With r2SCAN meta-GGA, we obtain for CaZn2 (Imma, no. 74) a density of 4.58 g/cm³, an energy above competing phases of -36 meV/atom, a cohesive energy of 2.00 eV/atom and a states at Fermi level of 0.45 per eV per atom.
With r2SCAN meta-GGA, we obtain for DyMnSi (Pnma, no. 62) a density of 7.17 g/cm³ and a states at Fermi level of 0.73 per eV per atom.
Calculations on MgPd2 (Pnma, no. 62) with r2SCAN meta-GGA yield a density of 8.58 g/cm³, an energy above competing phases of -12 meV/atom, a cohesive energy of 3.89 eV/atom and a states at Fermi level of 0.20 per eV per atom.
Calculations on PdInCl7 (P-1, no. 2) (ISPIN = 1) with r2SCAN+rVV10 yield a density of 3.47 g/cm³ and a cohesive energy of 2.76 eV/atom.